DFT results

Crystal, Space group, System, Method, Remark, Conduction band minimum below the vacuum level [eV], lab value
Cd2SeTe, Cm, "(010) surface, 4.5 Å film", HSE06, -, 3.2, -
Cs2RbAsF6(110) surface, Fm-3m, 6.6 Å film, r2SCAN, -, 0.6, -
RbTlI2(10-10) surface, R-3m, 7.2 Å film, HSE06, -, 1.7, -
chalcopyrite CuBSe2(110) surface, I-42d, 3.7 Å film, PBEsol, -, 3.8, -
Zr2Sn3Se10, C2/m, "2D slab, 2 layers", HSE12s, -, 5.2, -
scandium(III) selenide(010) surface, P21/m, 9.5 Å film, PBEsol, -, 4.4, -
AuBiTe(001) surface, P213, 3.4 Å film, r2SCAN, -, 4.4, -
MgCd2HgTe4(11-20) surface, P3m1, 4.6 Å film, PBEsol, -, 3.4, -
Pb2CdI6, P-31m, "2D slab, 1 layer", TASK, -, 3.1, -
In3GaAlSb5, Imm2, "(100) surface, 6.8 Å film", r2SCAN, -, 4.5, -
chalcopyrite zinc tin nitride(110) surface, -, 10.0 Å film, MVS, -, 4.7, -
RbZnP(11-20) surface, P63/mmc, 8.1 Å film, HISS, -, 1.8, -
NpCl3, P63/m, "(0001) surface, 4.2 Å film", LDA+U+SOC, -, 3.4, -
CdZn4S3Te2(010) surface, Imm2, 8.1 Å film, r2SCAN, -, 3.7, -
double perovskite Sr2CoOsO6(100) surface, I4/m, 11.0 Å film, r2SCAN+rVV10, "doubtful: the run may have ended in a false, metastable or unconverged electronic or spin state", 4.5, -
α-cristobalite silica(101) surface, P41212, 12.3 Å film, PBEsol, -, 2.7, SiO2 (amorphous): electron affinity = 0.9 eV (298 K)
K2TlCl3(001) surface, Immm, 20.0 Å film, r2SCAN, -, 0.9, -
strontium zinc oxide(100) surface, Pnma, 11.6 Å film, PBEsol, "doubtful: the cells may differ in a second way, such as a distortion that only some of them made, so their differences needn't come from the stated change", 4.0, -
beta-NaFeO2-type cadmium germanium nitride(010) surface, -, 10.3 Å film, HSE06, -, 4.2, -
PbSnSe2(100) surface, P4/nmm, 8.7 Å film, PBEsol, -, 3.8, -
InGaAl2N4(010) surface, C2/m, 6.0 Å film, HSE06, -, 4.5, -
In2Ga2S3Se3(100) surface, C2, 19.0 Å film, HSE06, -, 5.2, -
CuBiO3(001) surface, P21/c, 12.6 Å film, r2SCAN, -, 4.9, -
ordered NiSe0.5S1.5, -, 2D slab, PBEsol, -, 5.1, -